Simulation summary

[r²SCAN+D3(BJ)] PdSe4Sn (C2/m), neutral tin-on-selenium antisite (Sn_Se) (next to 1 Pd and 2 Sn), 36-atom supercell: mean outward NN displacement Δr around the defect = 0.094 Å, max. displacement of host atoms = 0.213 Å
[r²SCAN] N8Sc7Y (Fm-3m), neutral missing nitrogen atom (V_N) (next to 6 Sc), 32-atom supercell: mean outward NN displacement Δr around the defect = 0.081 Å, max. displacement of host atoms = 0.100 Å
[r²SCAN] ordered TiTaGe0.5Si0.5 (P4mm), neutral missing germanium atom (V_Ge), 24-atom supercell: mean outward NN displacement Δr around the defect = -0.040 Å, max. displacement of host atoms = 0.132 Å
[r²SCAN] MgNiRh2 (I-4m2), neutral magnesium-on-nickel antisite (Mg_Ni), 32-atom supercell: mean outward NN displacement Δr around the defect = 0.048 Å, max. displacement of host atoms = 0.074 Å
[r²SCAN] As4La2Rh3V (P-4m2), neutral missing lanthanum atom (Va_La), 30-atom supercell: mean outward NN displacement Δr around the defect = -0.013 Å, max. displacement of host atoms = 0.112 Å
[r²SCAN] In3Sb3Sc10 (P-62m), neutral missing indium atom (V_In), 32-atom supercell: mean outward NN displacement Δr around the defect = -0.004 Å, max. displacement of host atoms = 0.110 Å
[r²SCAN] AsLaRu2Si (I4mm), neutral missing silicon atom (V_Si), 25-atom supercell: mean outward NN displacement Δr around the defect = 0.041 Å, max. displacement of host atoms = 0.058 Å
[GGA-PBEsol] GeMg3Pt12 (P4/mmm), neutral platinum-on-magnesium antisite (Pt_Mg) (site 1 of 2), 32-atom supercell: mean outward NN displacement Δr around the defect = -0.002 Å, max. displacement of host atoms = 0.035 Å
[r²SCAN] ordered TaW0.5Mo0.5 (Fm-3m), neutral tungsten-on-tantalum antisite (W_Ta), 32-atom supercell: mean outward NN displacement Δr around the defect = -0.023 Å, max. displacement of host atoms = 0.026 Å
[GGA-PBEsol] Bi2MnSr (C2), neutral missing bismuth atom (V_Bi) (8-fold site), 32-atom supercell: mean outward NN displacement Δr around the defect = -0.020 Å, max. displacement of host atoms = 0.631 Å
[r²SCAN] Pd5Se8 (I-4m2), neutral Se vacancy (3-fold site), 26-atom cell: mean outward NN displacement Δr around the defect = -0.003 Å, max. displacement of host atoms = 0.107 Å
[r²SCAN] CuPd6Zn2 (Fmmm), neutral missing zinc atom (V_Zn), 27-atom supercell: mean outward NN displacement Δr around the defect = -0.028 Å, max. displacement of host atoms = 0.106 Å
[r²SCAN] ordered HgS0.5Se0.5 (I-42d), neutral missing mercury atom (V_Hg), 32-atom supercell: mean outward NN displacement Δr around the defect = -0.215 Å, max. displacement of host atoms = 0.292 Å
[r²SCAN] Hf5Pt3 (I4/mcm), neutral missing platinum atom (V_Pt) (8-fold site), 32-atom supercell: mean outward NN displacement Δr around the defect = 0.005 Å, max. displacement of host atoms = 0.115 Å
[r²SCAN] ScV2B6 (P6/mmm), neutral V vacancy, 27-atom cell: mean outward NN displacement Δr around the defect = 0.013 Å, max. displacement of host atoms = 0.023 Å
[r²SCAN] C3HfN3Ti5 (P4mm), neutral missing hafnium atom (V_Hf), 48-atom supercell: mean outward NN displacement Δr around the defect = 0.019 Å, max. displacement of host atoms = 0.129 Å
[r²SCAN] ordered Ta0.5Nb1.5CN (P-6m2), neutral missing tantalum atom (V_Ta), 32-atom supercell: mean outward NN displacement Δr around the defect = 0.026 Å, max. displacement of host atoms = 0.054 Å
[r²SCAN] CdPb2S3 (P-3m1), neutral missing cadmium atom (V_Cd), 24-atom supercell: mean outward NN displacement Δr around the defect = 0.223 Å, max. displacement of host atoms = 0.223 Å
[r²SCAN] ordered Ge0.125Si0.875 (Pmn21), neutral silicon-on-germanium antisite (Si_Ge), 32-atom supercell: mean outward NN displacement Δr around the defect = -0.034 Å, max. displacement of host atoms = 0.037 Å
[r²SCAN] CaLaAgSe3 (Cmcm), neutral Se-on-Ag antisite, 36-atom cell: mean outward NN displacement Δr around the defect = 0.209 Å, max. displacement of host atoms = 0.535 Å
[r²SCAN] ordered W0.25Mo0.75P1.5As0.5 (Cm), neutral arsenic-on-molybdenum antisite (As_Mo) (site 3 of 3), 36-atom supercell: mean outward NN displacement Δr around the defect = 0.107 Å, max. displacement of host atoms = 0.220 Å
[r²SCAN] AlFe6Ge (P-6m2), neutral missing iron atom (V_Fe) (site 1 of 2), 24-atom supercell: mean outward NN displacement Δr around the defect = -0.011 Å, max. displacement of host atoms = 0.055 Å
[r²SCAN] ordered Sn0.125Ge0.8125Si0.0625 (P3m1), neutral tin-on-germanium antisite (Sn_Ge) (site 9 of 13), 48-atom supercell: mean outward NN displacement Δr around the defect = 0.134 Å, max. displacement of host atoms = 0.136 Å
[r²SCAN] CHf3N3V (Amm2), neutral vanadium-on-hafnium antisite (next to 1 C and 5 N), 32-atom supercell: mean outward NN displacement Δr around the defect = 0.008 Å, max. displacement of host atoms = 0.103 Å
[r²SCAN] HfMoSb (I4/mmm), neutral molybdenum-on-antimony antisite (Mo_Sb), 30-atom supercell: mean outward NN displacement Δr around the defect = -0.022 Å, max. displacement of host atoms = 0.162 Å
[r²SCAN] La5Pb3Sb (P63/mcm), neutral missing lanthanum atom (V_La) (7-fold site), 36-atom supercell: mean outward NN displacement Δr around the defect = 0.030 Å, max. displacement of host atoms = 0.564 Å
[r²SCAN] Ag4Zn3 (Cmmm), neutral missing zinc atom (V_Zn), 28-atom supercell (remark: doubtful: the result may have an error that comes from the set-up or the analysis): mean outward NN displacement Δr around the defect = -0.159 Å
[GGA-PBEsol] Chevrel-phase EuMo6Se8, neutral missing selenium atom (V_Se) (3-fold site), 30-atom supercell: mean outward NN displacement Δr around the defect = -0.027 Å, max. displacement of host atoms = 0.112 Å
[r²SCAN] Au2Cs2S4Sn (Fddd), neutral missing sulfur atom (V_S), 36-atom supercell: mean outward NN displacement Δr around the defect = -0.216 Å, max. displacement of host atoms = 0.553 Å
[r²SCAN] W7Mo (Im-3m), neutral W vacancy (next to 2 Mo and 6 W), 32-atom cell: mean outward NN displacement Δr around the defect = -0.022 Å, max. displacement of host atoms = 0.027 Å
[r²SCAN] Co6IrNi (P-6m2), neutral missing cobalt atom (V_Co) (site 2 of 2), 24-atom supercell: mean outward NN displacement Δr around the defect = -0.017 Å, max. displacement of host atoms = 0.077 Å
[r²SCAN+D3(BJ)] ordered In0.875Ga0.125Te0.375Se0.625 (P3m1), neutral missing selenium atom (V_Se) (site 3 of 5), 48-atom supercell: mean outward NN displacement Δr around the defect = -0.334 Å, max. displacement of host atoms = 0.522 Å